Simulation summary

C3 Hf2 Ta1 (#164) was studied in r²SCAN, where its wavenumber of the lowest-lying optical phonon at the Brillouin zone centre (negative if imaginary) equals 99.40 cm⁻¹.